{"formula": "MoPt2", "sg": "Immm", "case": "-0.8% biaxial strain in the (100) plane", "xc": "r²SCAN", "distance from molybdenum to the furthest atom in its first coordination sphere [Å]": 2.778, "out-of-plane strain normal to (100) [%]": 0.642}
{"formula": "MoPt", "sg": "Pmma", "case": "-0.5% uniaxial strain along [001]", "xc": "r²SCAN", "distance from molybdenum to the furthest atom in its first coordination sphere [Å]": 2.822, "⟨ε_⊥⟩ [%]": 0.124}
{"formula": "ZrTiTa2Mo6", "sg": "Amm2", "xc": "r²SCAN", "distance from molybdenum to the furthest atom in its first coordination sphere [Å]": 3.285}
{"formula": "TiNb2Mo3", "sg": "Cmm2", "case": "+2.4% biaxial strain in the (100) plane", "xc": "r²SCAN", "distance from molybdenum to the furthest atom in its first coordination sphere [Å]": 3.286, "out-of-plane strain normal to (100) [%]": -1.874}
{"formula": "Ta7Mo", "sg": "Cmmm", "case": "ε_biax = -0.8% in the (010) plane", "xc": "r²SCAN", "distance from molybdenum to the furthest atom in its first coordination sphere [Å]": 2.785, "out-of-plane strain normal to (010) [%]": 0.893}
{"formula": "ZrMo2O8", "sg": "C2/m", "xc": "r2SCAN+D3(BJ)", "distance from molybdenum to the furthest atom in its first coordination sphere [Å]": 1.792}
{"formula": "Hf2Mo", "sg": "Cmcm", "case": "-1% uniaxial strain parallel to [010]", "xc": "r²SCAN", "distance from molybdenum to the furthest atom in its first coordination sphere [Å]": 2.998}
{"formula": "MoAs2", "sg": "C2/m", "case": "at 5 GPa", "xc": "r²SCAN", "distance from molybdenum to the furthest atom in its first coordination sphere [Å]": 3.283, "dilatation ΔV/V [%]": -3.088}
{"formula": "ZnMoO4", "sg": "P21/c", "case": "-1% biaxial strain in the (001) plane", "xc": "r²SCAN", "distance from molybdenum to the furthest atom in its first coordination sphere [Å]": 1.761, "out-of-plane strain normal to (001) [%]": 1.105}
{"formula": "ScMo5", "sg": "C2/m", "case": "ε_biax = -0.75% in the (001) plane", "xc": "r²SCAN", "distance from molybdenum to the furthest atom in its first coordination sphere [Å]": 3.316, "out-of-plane strain normal to (001) [%]": 0.581}
{"formula": "V2MoO8", "sg": "Cmm2", "case": "+2% uniaxial strain along [100]", "xc": "r²SCAN", "distance from molybdenum to the furthest atom in its first coordination sphere [Å]": 1.898, "⟨ε_⊥⟩ [%]": -0.834}